Simulation summary

Mn-Fe-Co-Ni compound MnFe2Co8Ni in Cmm2
functional: MEAM (force field)
bulk modulus B0: 198 GPa

Mg2CdZnSe4 (magnesium cadmium zinc selenide) in P4/mmm
functional: SevenNet-l3i5 (machine-learned potential)
bulk modulus B0: 66 GPa